DFT results

With PBEsol, we obtain for Fe₂Ni₃Co in P2/m, no. 10 a longitudinal speed of sound in a polycrystal of 6.376 km/s, a transverse speed of sound in a polycrystal of 3.467 km/s and an elastic Debye temperature of 523.2 K.
Calculations on CeIrPt in Imma with r²SCAN yield a density of states within about 0.2 eV of the Fermi level of 1.481 states/eV per atom.
With r²SCAN, we obtain for Ti₃CuRh₂ in Cmmm, no. 65 (lattice fixed to that of Rh₂CuAl₃) a density of states within about 0.2 eV of the Fermi level of 0.706 states/eV per atom.
Calculations on Zn₂TiGe in C2/m, no. 12 with HSE12+SOC yield a calculated band gap of 0.00 eV.
Calculations on Ni₂Nb in P6/mmm, no. 191 with MACE-MPA-0 (machine-learned potential) (remark: without LO-TO splitting) yield a top optical phonon of 236 cm-1.
With r²SCAN, we obtain for ordered PtIn₀.₅Ga₀.₅ in P4/mmm, no. 123 a density of 14.67 g/cm³, a mean distance to the nearest neighbour of 2.708 Å, a lattice constant a of 3.090 Å, a lattice constant c of 6.812 Å and a mean distance from the Pt site to its 13 nearest neighbours of 2.887 Å.
Calculations on Sn₃ZrS₆Se₂ in C2/m, no. 12 with HSE06 yield a calculated smallest direct gap of 1.218 eV.
With SCAN, we obtain for HgPb₃SeTe₃ in Amm2, no. 38 a calculated smallest direct gap of 0.704 eV.